Calculated properties

substrate-free HfO₂ film with a thickness of 10 cation layers, cut parallel to the (111) plane of the polar Pca21 crystal, polar direction c, 45 Å² surface cell with 1 F⁻ attached to the positive face and 1 O exchanged for F on the negative face by r2SCAN+rVV10 (remark: not checked against measurements) => surface stress σ_s parallel to the 7.11 Å side of the cell (+ tensile, − compressive) 4.42 N/m, τ_⊥ (surface stress normal to the 7.11 Å cell edge, tension positive) 3.39 N/m, magnitude of the surface shear stress along the 7.11 Å cell edge 0.09 N/m